Simulation summary

bare (010)-oriented β-Ga$_2$O$_3$ surface, surface Ga atom (bonded to 3 O, and to Cl of the adsorbate; 0.2 Å below the adsorbate-free surface's top heavy atom) beside intact adsorbed SiMe3Cl, surface coverage 0.73 nm⁻²
functional: r2SCAN+rVV10
remark: the surface is metastable, as it has a lower form; at best metastable, as a reacted form is lower
min. Ga-O bond distance: 1.76 Å
longest Ga–O bond length: 1.84 Å
r(Ga_surf–Cl_ads): 2.43 Å